Na2U(PO4)2 (P-3) / r2SCAN+U / average partial charge on sodium by Bader partitioning: 0.91 e / average partial charge on uranium by Bader partitioning: 2.78 e / average partial charge on phosphorus by Bader partitioning: 3.87 e / average partial charge on oxygen by Bader partitioning: -1.54 e
W2NiB2 (P4/mbm) / r²SCAN / average partial charge on tungsten by Bader partitioning: 0.96 e / average partial charge on nickel by Bader partitioning: -0.15 e / average partial charge on boron by Bader partitioning: -0.88 e
AgV3O8 (C2/m) / r²SCAN / average partial charge on silver by Bader partitioning: 0.87 e / average partial charge on vanadium by Bader partitioning: 2.32 e / average partial charge on oxygen by Bader partitioning: -0.98 e
CuUSn2S5 (Cmc21) / r2SCAN+rVV10 / average partial charge on copper by Bader partitioning: 0.53 e / average partial charge on uranium by Bader partitioning: 2.11 e / average partial charge on tin by Bader partitioning: 1.07 e / average partial charge on sulfur by Bader partitioning: -0.96 e
BaPtNpO6 (P312) / r²SCAN / average partial charge on barium by Bader partitioning: 1.70 e / average partial charge on platinum by Bader partitioning: 1.61 e / average partial charge on neptunium by Bader partitioning: 2.76 e / average partial charge on oxygen by Bader partitioning: -1.01 e
ZrTi2Te (Cmcm) / r²SCAN / average partial charge on zirconium by Bader partitioning: 0.84 e / average partial charge on titanium by Bader partitioning: 0.52 e / average partial charge on tellurium by Bader partitioning: -1.88 e
YScRu (I4mm) / r²SCAN / average partial charge on yttrium by Bader partitioning: 1.24 e / average partial charge on scandium by Bader partitioning: 1.20 e / average partial charge on ruthenium by Bader partitioning: -2.44 e
Ag2SbSeS2 (Cmc21) / r2SCAN+rVV10 / average partial charge on silver by Bader partitioning: 0.41 e / average partial charge on antimony by Bader partitioning: 1.22 e / average partial charge on selenium by Bader partitioning: -0.56 e / average partial charge on sulfur by Bader partitioning: -0.75 e
SrCu4Al2 (I4/mcm) / r²SCAN / average partial charge on strontium by Bader partitioning: 1.32 e / average partial charge on copper by Bader partitioning: -0.92 e / average partial charge on aluminum by Bader partitioning: 1.17 e
Tl2Cr2GeTe6 (C2/m) / r2SCAN+rVV10 / average partial charge on thallium by Bader partitioning: 0.46 e / average partial charge on chromium by Bader partitioning: 1.00 e / average partial charge on germanium by Bader partitioning: 0.47 e / average partial charge on tellurium by Bader partitioning: -0.56 e
Sc12Ni5Sn (Immm) / r²SCAN / average partial charge on scandium by Bader partitioning: 1.14 e / average partial charge on nickel by Bader partitioning: -2.24 e / average partial charge on tin by Bader partitioning: -2.50 e
LiVOsSi (F-43m) / r²SCAN / average partial charge on lithium by Bader partitioning: 0.83 e / average partial charge on vanadium by Bader partitioning: 1.05 e / average partial charge on osmium by Bader partitioning: -1.87 e / average partial charge on silicon by Bader partitioning: -0.01 e